Relaxed structures from a DFT study of an ordered monolayer of the phosphonic acid C11H26NO3P (R-PO(OH)2 → RPO3H* + H*, R = 11-aminoundecyl, H* on a surface anion) on bare GaN(10-10)

They can include metastable forms, forms that only their symmetry keeps from distorting, and reference structures, such as a clean host or a free molecule. Many lattices were held, and may come from another functional. Learned potentials proposed many of the starting structures, and made any amorphous part.

A slab (22 C, 24 Ga, 52 H, 26 N, 6 O and 2 P atoms), relaxed in rev-vdW-DF2 with the first 24 atoms held:
132
Lattice="-8.053 1.5158 0 -0.3234 -6.0632 0 0 0 48" pbc="T T F"
N -2.652 -5.104 1
N -7.912 -2.072 1
N -5.12 -0.557 1
Ga -7.057 -3.647 1.248
Ga -4.265 -2.131 1.248
Ga -1.473 -0.616 1.248
Ga -1.551 -3.802 1.797
Ga -6.812 -0.77 1.797
Ga -4.02 0.746 1.797
N -5.271 -3.609 1.881
N -2.479 -2.093 1.881
N -7.74 0.939 1.881
N -1.259 -4.341 3.729
N -6.519 -1.309 3.729
N -3.727 0.207 3.729
Ga -0.334 -6.043 3.779
Ga -5.595 -3.012 3.779
Ga -2.803 -1.496 3.779
Ga -2.953 -4.549 4.622
N -6.677 -4.348 4.649
N -3.885 -2.832 4.649
Ga -8.214 -1.517 4.622
N -1.093 -1.316 4.649
Ga -5.422 -0.001 4.622
N -2.661 -5.098 6.484
Ga -6.986 -3.784 6.509
Ga -4.19 -2.262 6.514
N -7.912 -2.066 6.487
Ga -1.404 -0.748 6.51
N -5.121 -0.547 6.502
Ga -4.345 -5.3 7.438
Ga -1.564 -3.784 7.405
N -5.283 -3.584 7.431
Ga -6.82 -0.758 7.43
N -7.756 0.957 7.432
N -2.494 -2.059 7.456
N -1.27 -4.353 9.23
Ga -0.339 -6.058 9.276
Ga -5.604 -3.023 9.275
Ga -2.799 -1.485 9.313
N -6.519 -1.315 9.29
N -3.708 0.224 9.311
N -6.675 -4.382 10.132
Ga -2.952 -4.5 10.207
Ga -0.165 -3.07 10.185
N -3.904 -2.821 10.161
N -1.075 -1.352 10.193
Ga -5.412 -0.012 10.232
H -6.754 -4.074 11.121
H -4.107 -2.575 11.147
H -1.123 -1.03 11.184
O -8.038 -2.338 11.859
O -5.051 -0.665 11.939
O -2.452 -4.579 11.991
O -5.325 -4.281 12.641
P -1.044 -4.699 12.665
O -0.339 -0.104 12.751
P -5.139 0.374 13.149
H -7.272 0.638 13.493
H -2.944 -0.243 13.801
O -6.502 0.106 13.911
H -1.235 -2.786 13.991
C -1.158 -3.857 14.247
C -3.891 -0.121 14.354
H -7.087 -2.746 14.542
H -4.256 -2.257 14.575
H -2.102 -4.149 14.736
H -4.092 -5.297 15.004
C -7.999 -2.621 15.154
C -4.182 -1.357 15.216
H -0.079 -0.176 15.441
H -5.164 -1.242 15.708
H -7.814 -1.729 15.778
H -2.105 -1.631 15.774
C -8.207 -3.838 16.053
H -6.11 -4.309 16.249
C -3.088 -1.536 16.273
H -3.42 -3.652 16.611
H -1.029 -5.179 16.708
C -6.983 -4.146 16.91
H -3.02 -0.61 16.88
C -3.299 -2.725 17.209
H -7.028 -0.192 17.189
H -6.739 -3.259 17.529
H -1.198 -3.02 17.634
H -4.249 -2.601 17.762
C -6.85 0.704 17.816
H -4.747 0.3 18.135
C -2.146 -2.911 18.196
H -7.766 0.837 18.424
H -2.497 -5.021 18.523
C -5.663 0.449 18.741
H -2.028 -1.989 18.8
C -2.32 -4.109 19.128
H -6.018 -1.662 19.065
H -5.799 -4.706 19.349
H -8.262 -2.967 19.435
H -3.235 -3.975 19.738
C -5.859 -0.748 19.671
C -1.122 -4.346 20.047
H -3.755 -1.092 20.028
H -6.788 -0.61 20.257
H -1.164 -0.39 20.344
C -4.682 -0.966 20.62
H -0.939 -3.44 20.658
C -1.306 -5.553 20.965
H -5.005 -3.078 20.954
H -4.529 -0.047 21.222
H -7.258 -4.44 21.302
H -2.227 -5.42 21.566
C -4.85 -2.162 21.558
H -2.728 -2.458 21.849
C -8.18 -4.309 21.901
H -0.183 -1.884 22.096
H -5.765 -2.04 22.168
H -7.995 -3.43 22.548
C -3.639 -2.353 22.471
H -3.978 -4.462 22.777
C -8.096 0.51 22.754
H -3.484 -1.447 23.087
H -6.02 0.1 23.199
H -0.992 -0.892 23.314
C -3.747 -3.563 23.393
H -1.715 -3.867 23.586
C -6.98 0.189 23.74
H -4.6 -3.43 24.082
N -2.523 -3.71 24.198
N -7.257 -1.099 24.396
H -6.867 1.038 24.449
H -2.586 -4.53 24.807
H -8.171 -1.066 24.862
H -6.558 -1.304 25.113

A slab (22 C, 24 Ga, 52 H, 26 N, 6 O and 2 P atoms), relaxed in rev-vdW-DF2 with the first 24 atoms held:
132
Lattice="8.3763 4.5474 0 -2.4687 4.5474 0 0 0 48" pbc="T T F"
N 0.464 2.475 1
N 3.256 3.991 1
N 6.048 5.507 1
Ga 1.319 0.9 1.248
Ga 4.111 2.416 1.248
Ga 6.903 3.932 1.248
Ga -1.228 2.262 1.797
Ga 1.564 3.777 1.797
Ga 4.356 5.293 1.797
N -2.155 3.97 1.881
N 0.637 5.486 1.881
N 3.429 7.002 1.881
N -0.935 1.723 3.729
N 1.857 3.239 3.729
N 4.649 4.754 3.729
Ga -0.011 0.02 3.779
Ga 2.781 1.536 3.779
Ga 5.573 3.052 3.779
Ga 0.163 3.03 4.622
Ga 2.955 4.546 4.622
N -0.769 4.747 4.649
Ga 5.747 6.062 4.622
N 2.023 6.263 4.649
N 4.815 7.778 4.649
Ga 1.385 0.761 6.508
Ga 4.19 2.284 6.506
N 0.451 2.474 6.485
Ga 6.976 3.797 6.515
N 3.263 4.001 6.488
N 6.046 5.516 6.504
Ga -1.233 2.28 7.442
Ga 1.556 3.786 7.396
Ga 4.35 5.308 7.438
N 0.628 5.504 7.405
N 3.417 7.029 7.453
N 6.201 8.543 7.455
Ga 2.786 1.517 9.246
N 1.861 3.218 9.223
Ga -0.013 0.023 9.308
N -0.928 1.731 9.311
Ga 5.572 3.045 9.305
N 4.653 4.753 9.308
N -0.763 4.725 10.131
N 2.031 6.233 10.14
Ga 0.192 3.049 10.213
Ga 2.931 4.526 10.183
Ga 5.751 6.066 10.225
N 4.821 7.763 10.197
H -0.738 5.074 11.123
H 1.781 6.429 11.131
H 4.632 8.045 11.176
O 2.991 3.93 11.925
O 6.232 5.48 11.928
O 0.619 2.895 12.022
O 0.203 5.984 12.353
P 2.094 2.812 12.591
O 4.284 6.674 13.131
P 5.512 5.819 13.291
H 5.783 3.631 13.649
H -1.274 2.964 13.778
O 5.23 4.402 13.971
H 2.418 5.328 14.068
C 2.103 3.208 14.346
C 6.728 6.637 14.342
H 7.588 5.954 14.471
H 3.122 2.9 14.638
H 0.815 4.926 14.681
C 1.882 4.664 14.765
H 1.407 2.514 14.851
H 5.193 7.614 15.519
C 6.142 7.072 15.693
H -0.97 4.265 15.804
H 2.699 7.03 15.943
H 3.474 4.637 16.212
C 2.401 4.902 16.186
H 5.882 6.182 16.297
C -1.28 3.434 16.468
H 3.622 2.053 16.687
H -0.351 2.884 16.72
C 2.228 6.341 16.671
H 1.896 4.214 16.895
H 7.979 4.491 17.487
H 1.716 1.307 17.641
C -1.891 4.025 17.738
H 5.554 4.179 17.841
H 3.9 6.352 18.045
C 2.82 6.59 18.057
C -0.994 5.076 18.392
H 6.259 7.765 18.461
C 5.086 3.473 18.556
H 4.006 3.712 18.552
H -0.025 4.618 18.673
H 2.362 5.885 18.781
H -0.148 1.596 19.34
H 1.874 3.086 19.393
C 0.849 1.196 19.615
H 5.889 5.856 19.764
C 5.651 3.717 19.955
H 4.266 8.044 19.961
C 1.7 2.331 20.185
H 0.667 0.439 20.403
H 4.335 5.363 20.441
H 2.702 1.943 20.458
C 5.417 5.138 20.465
H 5.19 2.996 20.66
H 0.048 3.355 21.127
H 1.997 4.933 21.11
C 1.064 3.007 21.397
H 6.179 7.531 21.614
C 1.868 4.194 21.926
H 7.04 5.161 21.904
C 5.959 5.391 21.873
H 0.924 2.258 22.201
H 2.891 3.862 22.194
C 5.731 6.828 22.341
H 4.647 7.048 22.351
H 5.473 4.687 22.58
H 2.132 6.787 22.741
H 0.178 5.169 22.866
C 1.214 4.876 23.127
C 1.98 6.104 23.606
H -0.971 2.384 23.699
C 6.319 7.124 23.717
H 2.989 5.803 23.946
H 1.119 4.163 23.968
N 6.118 8.537 24.072
H 7.591 4.186 24.211
H 2.842 2.531 24.452
H 5.883 6.416 24.459
N 3.763 2.188 24.741
H -1.783 4.217 24.949
H 4.284 2.998 25.086

A slab (22 C, 24 Ga, 52 H, 26 N, 6 O and 2 P atoms), relaxed in rev-vdW-DF2 with the first 24 atoms held:
132
Lattice="8.3763 4.5474 0 -2.4687 4.5474 0 0 0 48" pbc="T T F"
N 0.464 2.475 1
N 3.256 3.991 1
N 6.048 5.507 1
Ga 1.319 0.9 1.248
Ga 4.111 2.416 1.248
Ga 6.903 3.932 1.248
Ga -1.228 2.262 1.797
Ga 1.564 3.777 1.797
Ga 4.356 5.293 1.797
N -2.155 3.97 1.881
N 0.637 5.486 1.881
N 3.429 7.002 1.881
N -0.935 1.723 3.729
N 1.857 3.239 3.729
N 4.649 4.754 3.729
Ga -0.011 0.02 3.779
Ga 2.781 1.536 3.779
Ga 5.573 3.052 3.779
Ga 0.163 3.03 4.622
Ga 2.955 4.546 4.622
N -0.769 4.747 4.649
Ga 5.747 6.062 4.622
N 2.023 6.263 4.649
N 4.815 7.778 4.649
Ga 1.386 0.761 6.509
Ga 4.19 2.285 6.51
N 0.452 2.473 6.487
Ga 6.978 3.797 6.519
N 3.261 4 6.481
N 6.048 5.516 6.502
Ga -1.232 2.275 7.445
Ga 1.558 3.788 7.391
Ga 4.347 5.31 7.426
N 0.625 5.504 7.418
N -2.168 3.995 7.46
N 3.416 7.031 7.456
N 1.864 3.224 9.217
Ga -0.001 0.014 9.317
Ga 2.786 1.521 9.26
N -0.925 1.722 9.315
Ga 5.574 3.057 9.314
N 4.644 4.756 9.282
Ga 0.197 3.035 10.208
Ga 2.931 4.538 10.158
N -0.746 4.723 10.174
Ga 5.744 6.058 10.222
N 2.028 6.247 10.151
N 4.822 7.767 10.195
H -0.834 5.029 11.162
H 1.783 6.425 11.153
H 4.704 8.07 11.183
O 0.779 2.598 11.901
O 5.952 5.325 11.913
O 2.936 4.044 11.961
P 2.155 2.825 12.64
O 0.529 6.127 12.606
H 3.564 5.313 12.928
O 6.014 7.638 13.062
P 5.582 6.213 13.18
O 3.978 6.154 13.28
H 1.016 4.288 14.049
H 7.241 4.909 14.221
C 1.678 3.431 14.257
H 0.572 1.562 14.37
H 5.19 3.427 14.369
C 6.274 5.306 14.58
H 2.572 3.812 14.779
C 0.984 2.318 15.06
C 5.443 4.154 15.16
H 6.489 6.056 15.362
H 0.364 5.848 15.534
H 0.118 2.741 15.593
H 4.495 4.547 15.572
H 4.726 7.646 15.841
H -1.48 4.231 15.95
C 1.913 1.627 16.053
H 2.788 6.068 16.157
C 6.234 3.448 16.265
C -1.222 4.979 16.725
H 2.236 2.356 16.822
C 3.051 6.819 16.927
H 6.505 4.189 17.045
H 0.283 0.747 17.169
H 4.561 2.612 17.362
H 0.619 4.049 17.379
H 4.87 5.846 17.585
H -1.241 2.364 17.662
C -0.361 4.334 17.805
H 2.982 4.216 17.958
C 3.904 6.171 18.02
C -1.013 3.113 18.447
H -0.136 5.082 18.591
C 3.242 4.983 18.715
H 4.164 6.936 18.779
H 6.384 7.947 18.875
H 0.83 2.191 19.095
H 2.281 5.304 19.159
H 5.082 4.04 19.351
H 7.368 5.039 19.382
C -0.15 2.469 19.527
H 3.229 2.382 19.72
C 4.118 4.352 19.796
C 7.584 5.789 20.168
H 0.072 3.219 20.312
C 3.469 3.151 20.481
H 4.374 5.113 20.56
H 6.605 6.059 20.604
H -1.404 4.893 20.824
H 2.496 3.455 20.913
H 2.846 6.786 21.138
H 5.163 7.701 21.081
C 0.077 0.604 21.249
H 1.018 5.09 21.474
C 4.34 2.53 21.572
C 5.347 8.458 21.868
H 0.276 1.351 22.043
C 1.235 5.86 22.241
H 4.566 3.297 22.338
H 6.827 4.184 22.281
H -1.169 3.061 22.559
H 2.729 1.59 22.684
H 3.104 4.994 22.904
C 6.202 7.827 22.96
H 1.393 3.321 23.276
C 2.117 5.244 23.33
N 5.614 6.557 23.412
H -2.033 4.021 23.778
H 4.664 6.709 23.762
N 1.586 4.039 23.981
H 2.296 5.998 24.119
H 6.152 6.16 24.187
H 0.689 4.251 24.427

A slab (11 C, 16 Ga, 26 H, 17 N, 3 O and 1 P atoms), relaxed in rev-vdW-DF2 with the first 16 atoms held:
74
Lattice="5.5842 3.0316 0 -2.4687 4.5474 0 0 0 48" pbc="T T F"
N 0.464 2.475 1
N 3.256 3.991 1
Ga 1.319 0.9 1.248
Ga 4.111 2.416 1.248
Ga -1.228 2.262 1.797
Ga 1.564 3.777 1.797
N -2.155 3.97 1.881
N 0.637 5.486 1.881
N -0.935 1.723 3.729
N 1.857 3.239 3.729
Ga -0.011 0.02 3.779
Ga 2.781 1.536 3.779
Ga 0.163 3.03 4.622
Ga 2.955 4.546 4.622
N -0.769 4.747 4.649
N 2.023 6.263 4.649
Ga 1.401 0.77 6.511
Ga 4.177 2.277 6.512
N 0.473 2.487 6.491
N 3.242 3.99 6.492
Ga -1.233 2.273 7.396
N -2.165 3.989 7.413
Ga 1.556 3.793 7.451
N 0.622 5.515 7.468
N -0.926 1.71 9.223
Ga -0.002 0.008 9.251
Ga 2.782 1.536 9.331
N 1.856 3.239 9.332
Ga 0.135 3.012 10.206
Ga 2.985 4.561 10.198
N -0.768 4.723 10.165
N 2.043 6.251 10.162
H -1.034 4.914 11.154
H 2.035 6.575 11.154
O 0.159 2.439 11.963
O 3.446 4.241 11.957
O 3.12 7.546 12.541
P 4.875 4.325 12.634
H -1.278 2.968 14.169
C -1.03 1.899 14.298
H 3.691 2.144 14.431
H 2.489 4.319 14.477
H -0.075 1.831 14.847
C 3.428 4.213 15.05
C 3.669 2.735 15.366
H 0.26 4.653 15.745
H 1.601 2.363 15.848
H 4.668 2.609 15.828
H 3.27 4.756 16
C 2.593 2.193 16.307
C 0.269 5.265 16.669
H -1.81 4.88 17.128
H 1.259 5.096 17.134
H -0.6 2.665 17.184
H 2.59 2.794 17.238
C -0.823 4.773 17.619
C -0.635 3.326 18.071
H 1.604 0.884 18.508
H 2.869 5.983 18.525
H 0.348 3.215 18.566
H 4.137 3.782 18.558
C 3.854 5.871 19.019
C 4.043 4.42 19.459
H 3.177 1.832 19.743
H 1.935 4.014 19.793
H -1.764 3.497 19.91
H -0.582 1.299 20.002
C 2.898 3.888 20.321
C 3.067 2.414 20.674
H 4.017 2.282 21.236
H 2.822 4.485 21.252
N 1.887 1.891 21.381
H -0.487 5.432 21.538
H 1.804 2.326 22.304

A slab (11 C, 16 Ga, 26 H, 17 N, 3 O and 1 P atoms), relaxed in rev-vdW-DF2 with the first 16 atoms held:
74
Lattice="0.3234 6.0632 0 -5.2608 3.0316 0 0 0 48" pbc="T T F"
N -4.797 5.507 1
N -2.005 7.022 1
Ga -3.942 3.932 1.248
Ga -1.15 5.448 1.248
Ga -1.228 2.262 1.797
Ga -3.697 6.809 1.797
N -2.155 3.97 1.881
N -4.624 8.518 1.881
N -0.935 1.723 3.729
N -3.404 6.27 3.729
Ga -0.011 0.02 3.779
Ga -2.48 4.567 3.779
N -3.561 3.231 4.649
N -0.769 4.747 4.649
Ga -5.098 6.062 4.622
Ga -2.306 7.578 4.622
Ga -3.868 3.801 6.512
Ga -1.078 5.313 6.511
N -4.796 5.517 6.493
N -2.012 7.025 6.487
Ga -1.243 2.282 7.403
Ga -3.696 6.819 7.439
N -4.631 8.534 7.429
N -2.173 4.006 7.456
N -0.939 1.713 9.224
Ga -0.006 0.013 9.265
Ga -2.477 4.568 9.32
N -3.394 6.275 9.322
Ga -2.603 1.53 10.221
Ga 0.143 3.015 10.178
N -3.561 3.212 10.165
N -0.751 4.733 10.171
H -3.799 3.433 11.152
H -0.771 5.046 11.167
O -5.035 5.379 11.888
O -2.126 1.275 11.992
P -0.682 1.294 12.648
O 0.274 5.991 12.615
H -4.802 6.696 13.858
C -0.891 2.033 14.293
H -1.832 2.612 14.261
C -4.977 5.98 14.676
H -4.049 5.383 14.769
H -1.036 1.213 15.019
H -4.013 8.436 15.29
H -0.921 4.282 15.872
C 0.045 3.746 15.956
C -4.096 7.794 16.189
H -3.128 7.259 16.27
H -3.413 4.266 16.747
H -0.05 3.074 16.832
H 0.003 6.176 17.347
C -4.294 8.666 17.428
C -3.487 3.61 17.636
H -2.521 3.071 17.692
H -2.432 6.116 18.198
H -4.385 8.023 18.325
H -4.617 5.02 18.828
C -3.656 4.473 18.886
C -2.515 5.466 19.092
H -1.561 4.914 19.172
H -1.868 1.968 19.599
H -3.732 3.815 19.775
C -2.684 6.341 20.335
H -3.659 6.865 20.291
H -0.913 0.78 20.5
C -1.887 1.306 20.484
H -2.707 5.686 21.229
H -0.049 2.811 21.638
C -2.008 2.169 21.734
H -2.999 2.662 21.747
N -0.981 3.223 21.731
H -1.968 1.511 22.63
H -0.987 3.748 22.609

A slab (11 C, 16 Ga, 26 H, 17 N, 3 O and 1 P atoms), relaxed in rev-vdW-DF2 with the first 16 atoms held:
74
Lattice="5.5842 3.0316 0 -2.4687 4.5474 0 0 0 48" pbc="T T F"
N 0.464 2.475 1
N 3.256 3.991 1
Ga 1.319 0.9 1.248
Ga 4.111 2.416 1.248
Ga -1.228 2.262 1.797
Ga 1.564 3.777 1.797
N -2.155 3.97 1.881
N 0.637 5.486 1.881
N -0.935 1.723 3.729
N 1.857 3.239 3.729
Ga -0.011 0.02 3.779
Ga 2.781 1.536 3.779
Ga 0.163 3.03 4.622
Ga 2.955 4.546 4.622
N -0.769 4.747 4.649
N 2.023 6.263 4.649
Ga 1.384 0.761 6.512
Ga 4.192 2.286 6.511
N 0.449 2.475 6.492
N 3.265 4.003 6.489
Ga 1.56 3.79 7.394
N 0.627 5.506 7.414
N -2.171 3.999 7.469
Ga 4.347 5.308 7.451
N 1.869 3.229 9.219
Ga 2.789 1.526 9.253
Ga 5.572 3.051 9.332
N 4.645 4.755 9.33
Ga 0.194 3.046 10.187
Ga 2.927 4.528 10.212
N -0.75 4.736 10.163
N 2.022 6.24 10.171
H -0.767 5.055 11.154
H 1.76 6.434 11.161
O 0.668 2.703 11.93
O 2.951 3.956 11.97
P 2.079 2.814 12.645
O 0.336 6.039 12.584
H 1.386 4.494 14.104
H -0.302 2.533 14.216
C 1.666 3.441 14.282
H 2.578 3.427 14.902
H -0.94 5.311 14.883
C 0.51 2.68 14.95
H 4.845 3.052 15.073
C 0.897 1.341 15.581
H 0.094 3.332 15.736
C 5.256 3.541 15.978
H 4.459 4.215 16.351
H 1.521 1.534 16.475
H 1.594 5.57 16.467
H -1.665 3.37 16.731
C 3.073 7.036 17.049
C 1.881 6.14 17.373
H 3.474 2.222 17.629
H 0.836 3.596 17.874
H -2.175 4.51 17.974
H 3.086 4.606 18.31
C 2.161 5.177 18.527
C 1.02 4.197 18.786
H 0.082 4.758 18.97
H 0.037 1.64 19.221
H 2.364 5.767 19.441
H 2.238 2.718 19.79
C 1.28 3.25 19.957
C 0.161 2.227 20.149
H -0.8 2.754 20.309
H 1.411 3.843 20.885
H 1.388 0.771 21.168
C 0.408 1.266 21.305
N 4.96 3.25 21.335
H 4.026 3.671 21.338
H 2.565 7.23 22.183
H 0.476 1.849 22.25

A slab (22 C, 40 Ga, 52 H, 42 N, 6 O and 2 P atoms), relaxed in rev-vdW-DF2 with the first 40 atoms held:
164
Lattice="-13.6372 -1.5158 0 -0.3234 -6.0632 0 0 0 48" pbc="T T F"
N -5.444 -6.62 1
N -13.497 -5.104 1
N -2.652 -5.104 1
N -10.705 -3.588 1
N -7.912 -2.072 1
Ga -12.642 -6.679 1.248
Ga -9.85 -5.163 1.248
Ga -7.057 -3.647 1.248
Ga -4.265 -2.131 1.248
Ga -1.473 -0.616 1.248
Ga -4.343 -5.317 1.797
Ga -12.396 -3.802 1.797
Ga -1.551 -3.802 1.797
Ga -9.604 -2.286 1.797
Ga -6.812 -0.77 1.797
N -10.855 -6.64 1.881
N -8.063 -5.125 1.881
N -5.271 -3.609 1.881
N -13.324 -2.093 1.881
N -2.479 -2.093 1.881
N -4.051 -5.856 3.729
N -12.104 -4.341 3.729
N -1.259 -4.341 3.729
N -9.312 -2.825 3.729
N -6.519 -1.309 3.729
Ga -11.179 -6.043 3.779
Ga -0.334 -6.043 3.779
Ga -8.387 -4.527 3.779
Ga -5.595 -3.012 3.779
Ga -2.803 -1.496 3.779
N -12.261 -7.38 4.649
Ga -5.745 -6.065 4.622
N -9.469 -5.864 4.649
Ga -2.953 -4.549 4.622
N -6.677 -4.348 4.649
Ga -11.006 -3.033 4.622
Ga -0.161 -3.033 4.622
N -3.885 -2.832 4.649
Ga -8.214 -1.517 4.622
N -1.093 -1.316 4.649
Ga -12.566 -6.825 6.526
N -5.433 -6.61 6.49
Ga -9.78 -5.294 6.511
N -13.499 -5.107 6.484
N -2.669 -5.099 6.495
Ga -6.973 -3.785 6.513
N -10.713 -3.579 6.502
Ga -4.192 -2.271 6.514
N -7.91 -2.072 6.483
Ga -1.404 -0.746 6.514
Ga -7.133 -6.816 7.395
N -10.855 -6.603 7.447
N -8.073 -5.101 7.431
Ga -12.428 -3.79 7.411
Ga -1.565 -3.785 7.409
Ga -9.607 -2.255 7.397
N -13.351 -2.076 7.44
N -2.501 -2.062 7.447
Ga -4.347 -5.311 7.459
N -5.279 -3.591 7.459
N -1.262 -4.33 9.228
N -6.511 -1.309 9.218
Ga -13.947 -7.536 9.329
Ga -11.202 -6.08 9.347
Ga -8.373 -4.563 9.279
N -12.113 -4.37 9.302
Ga -5.59 -3.011 9.306
N -9.293 -2.856 9.28
Ga -2.796 -1.509 9.303
N -4.054 -5.865 9.353
Ga -11.085 -2.908 9.941
N -12.263 -7.389 10.174
Ga -5.768 -6.093 10.242
N -9.456 -5.887 10.175
Ga -2.914 -4.553 10.236
N -6.667 -4.368 10.183
Ga -0.184 -3.042 10.208
N -3.877 -2.856 10.204
Ga -8.197 -1.526 10.154
N -1.087 -1.321 10.171
H -9.476 -5.645 11.184
H -6.89 -4.083 11.153
H -3.996 -2.545 11.187
H -1.263 -1.043 11.154
O -2.254 -5.018 11.911
O -7.698 -2.054 11.856
O -5.46 -0.796 11.949
O -13.729 -5.122 11.958
P -6.873 -0.959 12.683
O -7.937 -5.717 12.763
P -1.434 -3.929 12.755
O -2.253 -2.703 13.022
H -0.062 -0.641 13.142
H -6.094 -3.709 13.226
H -12.635 -7.117 13.259
C -13.503 -7.513 13.815
H -4.656 -2.795 13.757
H -12.108 -4 13.997
C -5.683 -3.087 14.043
C -0.816 -4.847 14.177
C -6.548 -1.831 14.218
H -4.85 -5.703 14.327
H -10.774 -2.89 14.368
H -7.547 -2.093 14.611
H -1.693 -5.231 14.723
H -0.316 -4.112 14.835
C -11.709 -3.323 14.778
H -6.093 -1.127 14.932
H -3.642 -4.635 15.021
H -10.745 -5.958 15.104
C -12.717 -2.207 15.058
C -4.635 -5.077 15.215
C -5.648 -3.94 15.312
H -9.427 -4.86 15.52
H -6.661 -4.347 15.503
H -3.527 -1.683 15.481
H -13.606 -2.646 15.553
H -12.28 -1.498 15.787
C -10.395 -5.256 15.887
C -11.399 -4.117 16.047
H -2.253 -0.626 16.056
H -5.398 -3.304 16.183
H -9.173 -1.793 16.323
C -3.242 -1.037 16.333
H -12.349 -4.538 16.437
C -4.561 -5.949 16.47
H -2.429 -3.664 16.565
H -5.566 -6.359 16.702
H -8.198 -6.76 16.816
H -11.04 -3.421 16.83
H -1.115 -2.595 17.042
C -8.864 -1.092 17.123
C -10.193 -6.01 17.202
H -4.295 -5.32 17.342
C -2.076 -3.022 17.393
H -11.164 -6.415 17.547
H -1.193 -5.627 17.503
H -7.984 -3.672 17.514
C -3.079 -1.886 17.595
H -4.057 -2.309 17.899
H -13.499 -6.076 17.964
H -9.87 -5.294 17.983
H -6.711 -2.606 18.128
C -0.807 -5 18.33
H -13.171 -2.956 18.386
C -7.717 -3.004 18.358
C -8.729 -1.863 18.437
H -2.749 -1.243 18.434
C -1.816 -3.889 18.625
H -6.758 -5.463 18.724
H -9.724 -2.252 18.727
H -2.77 -4.325 18.979
N -12.806 -2.362 19.137
H -8.428 -1.161 19.241
C -0.49 -5.898 19.52
N -6.575 -4.846 19.521
H -1.441 -3.254 19.452
C -7.632 -3.832 19.634
H -8.638 -4.256 19.852
H -12.587 -2.981 19.921
H -1.113 -0.268 19.911
H -13.695 -6.808 20.336
H -6.549 -5.441 20.353
H -7.377 -3.172 20.483

A slab (22 C, 40 Ga, 52 H, 42 N, 6 O and 2 P atoms), relaxed in rev-vdW-DF2 with the first 40 atoms held:
164
Lattice="-2.1454 10.6106 0 -8.053 1.5158 0 0 0 48" pbc="T T F"
N -2.328 0.959 1
N -7.589 3.991 1
N -4.797 5.507 1
N -2.005 7.022 1
N -7.266 10.054 1
Ga -6.734 2.416 1.248
Ga -3.942 3.932 1.248
Ga -1.15 5.448 1.248
Ga -6.411 8.479 1.248
Ga -3.619 9.995 1.248
Ga -1.228 2.262 1.797
Ga -6.489 5.293 1.797
Ga -3.697 6.809 1.797
Ga -8.957 9.841 1.797
Ga -6.165 11.357 1.797
N -4.948 2.455 1.881
N -2.155 3.97 1.881
N -7.416 7.002 1.881
N -4.624 8.518 1.881
N -9.885 11.549 1.881
N -0.935 1.723 3.729
N -6.196 4.754 3.729
N -3.404 6.27 3.729
N -8.665 9.302 3.729
N -5.873 10.818 3.729
Ga -0.011 0.02 3.779
Ga -5.272 3.052 3.779
Ga -2.48 4.567 3.779
Ga -7.74 7.599 3.779
Ga -4.948 9.115 3.779
Ga -2.63 1.514 4.622
N -6.354 1.715 4.649
N -3.561 3.231 4.649
Ga -7.89 4.546 4.622
Ga -5.098 6.062 4.622
N -8.822 6.263 4.649
Ga -2.306 7.578 4.622
N -6.03 7.778 4.649
N -3.238 9.294 4.649
Ga -7.567 10.609 4.622
N -2.318 0.967 6.488
Ga -6.664 2.284 6.511
Ga -3.861 3.793 6.514
N -7.606 3.994 6.494
Ga -1.082 5.307 6.516
N -4.794 5.507 6.484
N -2.011 7.028 6.508
Ga -6.336 8.346 6.509
Ga -3.539 9.854 6.526
N -7.268 10.06 6.486
Ga -4.016 0.764 7.405
N -4.956 2.479 7.428
Ga -6.498 5.306 7.397
Ga -3.725 6.824 7.414
N -7.433 7.025 7.43
N -4.649 8.535 7.438
Ga -8.959 9.876 7.407
Ga -1.237 2.264 7.456
N -2.168 3.992 7.469
N -9.889 11.59 7.452
N -6.186 4.752 9.219
N -5.865 10.827 9.226
N -0.951 1.718 9.341
Ga -5.268 3.044 9.272
Ga -2.472 4.538 9.327
N -3.409 6.234 9.316
Ga -7.72 7.572 9.279
Ga -4.92 9.136 9.326
N -8.64 9.28 9.296
Ga -2.182 10.608 9.354
Ga -2.378 7.709 9.946
N -6.341 1.706 10.171
N -3.563 3.205 10.199
Ga -7.858 4.531 10.193
Ga -5.125 6.051 10.21
N -8.805 6.241 10.181
N -6.017 7.768 10.158
N -3.241 9.287 10.175
Ga -7.544 10.624 10.174
Ga -2.648 1.473 10.265
H -6.225 8.018 11.143
H -6.406 2.001 11.164
H -3.799 3.469 11.174
H -8.807 6.508 11.184
O -7.274 4.101 11.905
O -5.038 5.371 11.949
O -7.002 10.121 11.869
O -2.662 0.844 12.017
O -7.213 6.554 12.623
P -6.465 5.246 12.669
P -6.209 11.213 12.73
O -4.849 1.875 12.869
H -7.346 8.764 13.936
H -4.979 9.642 14.008
H -5.372 3.759 14.12
H -7.853 3.246 14.218
C -5.841 10.292 14.244
C -6.129 4.544 14.29
H -8.52 11.023 14.453
H -8.656 5.684 14.618
H -1.781 7.425 14.664
C -7.034 9.455 14.736
C -7.385 3.942 14.938
H -5.683 5.34 14.914
H -2.122 2.273 14.972
H -5.508 11.014 15.009
C -8.227 10.282 15.221
C -8.427 4.957 15.419
H -6.683 8.818 15.566
C -9.432 9.413 15.583
H -4.223 7.495 15.75
H -2.808 9.528 15.668
H -7.067 3.324 15.795
C -1.654 2.734 15.863
H -2.989 4.447 15.906
H -4.424 2.423 16.109
H -7.922 10.872 16.109
H -9.103 8.577 16.231
H -8.007 5.546 16.258
C -2.485 8.675 16.297
H -1.387 1.894 16.537
C -2.682 3.616 16.571
C -3.701 7.824 16.671
C -3.91 2.816 17.008
H -6.365 7.286 17.062
H -5.019 9.484 17.085
H -3.356 6.895 17.168
H -2.063 9.121 17.218
H -5.309 4.448 17.281
H -6.492 2.168 17.45
H -2.211 4.083 17.459
H -3.571 1.927 17.578
C -4.685 8.553 17.586
C -4.917 3.589 17.86
C -5.911 7.723 17.974
H -8.651 7.309 18.131
H -7.254 9.41 18.1
C -6.083 2.712 18.324
H -7.556 4.293 18.335
H -0.72 0.583 18.416
H -4.158 8.875 18.505
H -5.595 6.862 18.595
H -4.406 4.02 18.744
C -6.97 8.536 18.721
H -5.702 1.928 19.008
C -7.219 3.477 19.003
C -8.227 7.735 19.062
H -9.503 9.476 19.131
H -2.888 5.97 19.159
C -0.356 1.063 19.345
H -1.797 2.673 19.362
H -5.157 11.138 19.388
H -6.529 8.947 19.649
H -7.974 6.874 19.708
C -9.297 8.576 19.753
H -6.843 3.969 19.92
H -8.089 1.756 20.011
C -1.515 1.808 20
N -2.442 6.257 20.035
N -2.629 0.886 20.268
H -3.135 6.807 20.548
H -3.394 1.371 20.743
H -8.905 8.945 20.717
H -1.186 2.229 20.966
